Calculated properties

compound & space group & case & theory & ¹⁷O Fermi contact term [MHz] & axial component of the ¹⁷O hyperfine tensor, (A∥ − A_iso)/2 [MHz] & ¹⁷O NQCC [MHz] & EFG asymmetry parameter η & site spin magnetisation (Voronoi-cell integration) [electrons] & spin-up minus spin-down s occupation in the atom's PAW sphere [electrons] \\
\hline
bixbyite In2O3 & Ia-3 & N on O's site next to N on O's site, charge +1, spin 1/2, about C2 symmetry, nucleus: O with 4 In at 2.13 to 2.24 Å, 2.77 Å from the atom with the most spin, mean of 2 alike & hybrid DFT (HSE06) & -15.2 & -4.35 & 1.78 & 0.20 & 0.025 & 0.002 \\